DFT results

Within PBEsol, Mg-doped m-ZrO2 (P21/c), 3.12 cat% Mg, with 1.56% compensating O vacancies (clamped to the polar phase's (001) plane at +1% biaxial strain, in its own lowest orientation, one quasi-random Zr31MgO63 cell) (remark: not checked against measurements) is found to have a minimum pseudocubic lattice parameter of 5.099 angstrom, a second-longest pseudocubic lattice parameter of 5.250 angstrom and a largest of the three pseudocubic cell lengths of 5.300 angstrom.

Within RPBE//r²SCAN+rVV10, the reaction Si-H* + SiMe3(NMe2) → Si-SiMe3* + HNMe2 (ligand exchange on a hydrogen-ended surface) on Si(111) surface with every top-layer Si atom singly H-terminated (1.15 nm² cell) (remark: not checked against measurements) is found to have a barrier height referenced to the adsorbed state of 1.97 eV, an energy of the transition state above the separated reactants of 2.21 eV, a backward barrier from the adsorbed products of 1.56 eV and an energetic span of the reaction path, desorption included (largest rise from any state to a later one) of 2.21 eV.

Within ωB97M-V//ωB97X-D3(BJ), the gas-phase dissociation dmap⁻ → CH2NMe2⁻ + MeCHO (parent molecule: 1-dimethylamino-2-propoxyl radical) (remark: not checked against measurements) is found to have a dissociation energy at 0 K of 2.10 eV.

AlN (wurtzite), Mg content 16.7% and Ta content 8.33% of cation sites ((0001) film at -3% biaxial strain, one quasi-random Al36Mg8Ta4N48 cell) was studied in LDA (remark: the same calculation in r2SCAN+rVV10 missed its lab check), where its high-frequency relative permittivity ε_∞ perpendicular to c equals 4.90 and its out-of-plane optical dielectric constant (parallel to c) equals 5.20.

A Ga atom (bonded to 4 O at 1.82 to 1.87 Å) (the highest in coupling of 3 such) in am-Ga2O3 (defect-free, quenched sample 2) was studied in r²SCAN with semicore states (remark: such values missed their lab check; a learned potential made the glass), where its quadrupole interaction constant C_Q of the ⁷¹Ga nucleus equals 20.2 MHz.

Within r²SCAN+rVV10//rev-vdW-DF2, the dissociation of SiHOC(CH3)(CHC(CH3)(O))* into SiOC(CH3)(CHC(CH3)(O))* and H* on Si-terminated PtSi(011) (lattice parameters b < a < c) (remark: the same calculation in rev-vdW-DF2 missed its lab check) is found to have an activation energy (E_a) relative to the adsorbed reactant state of 0.71 eV.

Within r²SCAN + spin-orbit coupling, LuAuIn in P-62m (r2SCAN structure) is found to have a Sharvin conductance per unit area through the (0001) plane of 0.492 ×10¹⁵ S/m², a Sharvin conductance per unit area through the (10-10) plane of 0.133 ×10¹⁵ S/m², a Sharvin conductance per unit area through the (11-20) plane of 0.130 ×10¹⁵ S/m² and a Sharvin conductance per unit area through the (10-11) plane of 0.445 ×10¹⁵ S/m².

Within r²SCAN+rVV10, (3-aminopropyl)triethoxysilane adsorbed on α-cristobalite SiO2(101) with 4.9 single silanols per nm² (coverage 0.61 per nm², intact) is found to have a net Bader charge of the adsorbate of 0.15 e and an adsorbate-induced shift of the vacuum level of -0.63 eV.

interstitial hydrogen in amorphous indium gallium oxide (In:Ga = 2:1) (charge +1, as a hydroxyl whose O is bonded to Ga at 1.95 Å, Ga at 2.03 Å, In at 2.32 Å, with the next O 1.78 Å from H) was studied in r2SCAN (remark: a learned potential made the glass; this method's wavenumbers just missed their lab check), where its harmonic O–H bond-stretching wavenumber equals 3148 cm⁻¹, its O-H bond length equals 0.994 angstrom and its QTAIM charge of H equals 0.62 e.

A native Pt interstitial (Pt_i) in PtAl in P213 was studied in r²SCAN + dilute-defect thermodynamics (remark: not checked against measurements), where its effective E_f of the defect in stoichiometric material at low T equals 4.29 eV.

C on Al's site next to C on Al's site in alpha-Al2O3 in R-3c (charge +2, Ci symmetry) was studied in HSE06 at r²SCAN's lattice, where its ⟨d(C–O)⟩ over 2 neighbours of the defect's second C atom equals 1.283 angstrom and its average distance between one of the two defect C atoms and 2 neighboring O atoms equals 1.283 angstrom.

Within PBE0-D3(BJ)//ωB97X-D3(BJ), gaseous GeCl3(OH) (name: trichloro(hydroxy)germane) (remark: not checked against measurements) is found to have a vertical ionization potential of 11.49 eV, a first adiabatic ionization energy of 11.03 eV, a vertical electron affinity (VEA) of 0.35 eV, an adiabatic electron affinity of 1.72 eV and a vertical detachment energy (VDE) of the anion of 3.48 eV.

An O atom (bonded to 1 In and 2 Ga; 3.67 Å from the defect) at interstitial H (charge -1; as H on metal; nearest metals In at 1.8 Å, In at 2.0 Å, Ga at 2.8 Å, In at 3.0 Å and In at 3.6 Å) in amorphous In-Ga-O with In:Ga = 1:2 was studied in r2SCAN (remark: not checked against measurements; a learned potential made the glass; usually not the lowest form at this charge; includes a lasting rearrangement of the glass; without the cell's charged background, about 0.2 eV higher per unit of positive charge; with the core hole its sign may differ), where its initial-state oxygen 1s core-electron binding energy minus its mean value in the film without defects equals 0.25 eV and its defect-induced initial-state shift in the O 1s binding energy of the same atom equals -0.24 eV.

interstitial hydrogen in amorphous gallium zinc oxide (Ga:Zn = 2:1) (charge +1, as a hydroxyl whose O is bonded to Ga at 1.89 Å, Zn at 2.10 Å, with the next O 1.57 Å from H) was studied in r2SCAN (remark: a learned potential made the glass; this method's wavenumbers just missed their lab check), where its harmonic O–H bond-stretching wavenumber equals 2987 cm⁻¹, its O-H bond length equals 1.000 angstrom and its QTAIM charge of H equals 0.62 e.

Mg2Ir5SiB2 in P4/mbm (r2SCAN structure) was studied in r²SCAN + Boltzmann transport with a constant mean free path (remark: not checked against measurements), where its transverse Lorentz-force magnetoresistance Δρ/ρ (mean over three axes, B × MFP = 100 T nm) equals 3.7 %, its transverse Lorentz-force magnetoresistance Δρ/ρ (mean over three axes, B × MFP = 1000 T nm) equals 84 %, its three-axis-averaged longitudinal orbital magnetoresistance at Bλ = 100 T·nm equals 2.5 % and its three-axis-averaged longitudinal orbital magnetoresistance at Bλ = 1000 T·nm equals 44 %.

rutile TiO2 ((101) film strained 25% of the way to the lattice of RuO2, space group P21/c, the ideal rutile cell's axes) was studied in LDA (remark: not checked against measurements), where its a-axis lattice constant equals 4.558 angstrom, its lattice parameter b equals 4.521 angstrom, its c equals 2.922 angstrom, its V/Z equals 30.11 Å3 and its largest absolute difference between a cell angle and 90° equals 0.3 °.